[r²SCAN on HSE06 geometries] baddeleyite-type hafnium oxide, fluorine–silicon complex (F_O–Si_Hf), charge 0, spin 1/2, on the O site with 3 Hf at a mean 2.08 Å, about C1 symmetry, nucleus: Hf with 7 O at 2.03 to 2.24 Å, 3.48 Å from the atom with the most spin (remark: the isotropic part lacks core polarization): ¹⁷⁷Hf isotropic hyperfine parameter a_iso = 8.89 MHz, dipolar ¹⁷⁷Hf hyperfine coupling constant T (A∥ = a_iso + 2T) = 0.72 MHz